First-principles data

At the r2SCAN+D4 level, C2BiO3 (C2/m) (-0.8% biaxial strain in the (100) plane) shows a computed band gap of 2.55 eV. According to GGA-PBEsol, AsF6K2Tl (#146) has a lowest Γ-point phonon frequency excluding acoustic modes (imaginary reported as negative) of 61.80 1/cm, an ε_∞ (isotropic average) of 2.674, a n_∞ (orientational average) of 1.635 and a birefringence (n_e − n_o) of -0.029. According to TASK, AlAs2B2P (#44) has a reciprocal of the direction-averaged inverse hole effective mass of 0.246 mₑ. According to PET-MAD-S 1.6 (machine-learned potential), BeCdSSe (#160) has a K_0 of 61 GPa. According to r²SCAN, In5Al2P7 (R3m) has an a-axis length of 4.087 Å, a lattice parameter c of 70.22 Å, a ρ_calc of 4.143 g/cm3 and an average nearest-neighbor distance of 2.470 Å. In the lab, BaAl2S4 (cubic, Pa-3) shows a band gap of 4.1 eV. According to HSE, BaAl2S4 (barium thioaluminate) (#97) has a computed band gap of 4.85 eV. According to HSE, orthorhombic BeSiN2 (Pna21) has a ΔH_f of -1.31 eV/atom. According to PBE0, Au2F8Mg (#12) ((001) in-plane biaxial strain of -4.5%) has a computed min. direct gap of 4.729 eV. At the PET-OMat-S (machine-learned potential) level, Al3Co4Ni2Pt2Si (#42) shows a ΔH_f of -0.16 eV/atom. At the GGA-PBEsol level, Ga2AlN3 (Imm2) shows an atomic volume of 11.1 Å³ per atom. At the GGA-PBEsol level, SnPbGe2 (Pmc21) (+1.6% biaxial strain in the (001) plane) shows an electronic density of states near the Fermi level (within about 0.2 eV) of 0.106 states/eV per atom, a total energy per atom referenced to zero strain of 5.016 meV/atom and a ⟨σ_∥⟩ (tension positive) of 1.630 GPa. According to GGA-PBEsol, Hg6S2Se3Te (#156) has a K_0 of 51 GPa. According to HSE, CaPd2Sn (#123) has a K_0 of 88 GPa. At the HSE level, BiF6Ga (#148) ((11-20) in-plane biaxial strain of +1%) (remark: without LO-TO splitting) shows a highest Γ-point phonon frequency of 604 1/cm. At the r2SCAN+rVV10 level, Pb2S2SeSn2Te (#6) (+2.4% axial strain in the [100] direction) shows a total energy per atom referenced to zero strain of 1.159 meV/atom and a uniaxial tensile stress (negative in compression) of 0.535 GPa. At the GGA-PBEsol level, AgSn2 (Fm-3m) shows a ΔH_f of 0.00 eV/atom.